| formula | symmetry | theory | theoretical bandgap energy [eV] |
|---|---|---|---|
| CdAl₄As₄S | R3m | r2SCAN | 1.96 |